DFT results

With LDA on rescaled PBEsol geometries, we obtain for the [-12-10] step (for a miscut toward (0001)) on the (10-11) surface of Co in P6_3/mmc (monolayer-high step on the unreconstructed (20-23) vicinal surface, 10.0 Å wide terraces with closely spaced top two planes, PBEsol minimum-energy edge termination with 7-fold coordinated Co as its least coordinated atom) (remark: the same calculation in r2SCAN+rVV10 missed its lab check; depends on the convention for the terraces' area, here their perpendicular projection) an E_step per period along the step of 287 meV and a ledge energy per unit length of 118.3 meV/Å.

Calculations on the close-packed A-type ledge, whose riser is a square microfacet, on the (111) face (titanium termination) of titanium nitride TiN in Fm-3m (single-layer unreconstructed step on the (335) vicinal, terrace width 9.5 Å, second most stable termination in PBEsol at mid-range chemical potentials, lowest-CN site Ti (CN = 3), ΔN_N = +0.33 per period relative to the stoichiometric crystal and terraces) with RPBE on rescaled PBEsol geometries (remark: the same calculation in r2SCAN+rVV10 missed its lab check; the unreconstructed terrace may be unstable against steps) yield a step formation energy per period at chemical potentials midway between the elemental limits of -436 meV, a step formation energy β per unit length (chemical potentials halfway between the elemental limits) of -144.2 meV/Å, a step energy per repeat unit under Ti-rich conditions (Δμ_Ti = 0 relative to elemental Ti) of 75 meV and a step energy per repeat unit under N-rich conditions (Δμ_N = 0 relative to elemental N) of -948 meV.

Calculations on the [1-10]-oriented step edge on the (110) face of Ir in Fm-3m (non-reconstructed (7 7 -1) vicinal slab, 1 ML step height, 13.4 Å terrace width) with LDA on rescaled PBEsol geometries (remark: the same calculation in r2SCAN+rVV10 missed its lab check; not converged with the slab's thickness or the k-mesh; the unreconstructed terrace may be unstable against steps) yield an E_step per period along the step of -121 meV and a ledge energy per unit length of -44.7 meV/Å.